Task: estimate the r2SCAN result for YSeF (#166).
Answer: distance to the next valence band 0.00 eV

Q: What does r2SCAN give for Zr₆AgSb₂ (#189) (remark: metallic, and in good metals electrons carry most of the heat)?
A: The bulk over shear modulus is 2.04, the longitudinal sound speed is 5.11 km/s, the transverse sound speed is 2.78 km/s, the mean sound speed is 3.10 km/s, the Debye temperature is 328 K and the minimum lattice thermal conductivity is 0.75 W/(m K).